NaRe3O9 (P-3m1)
functional: r2SCAN
magnetic moment per atom: 0.0 μB/atom

BaIn2Te4 (Cccm)
functional: r2SCAN
magnetic moment per atom: 0.0 μB/atom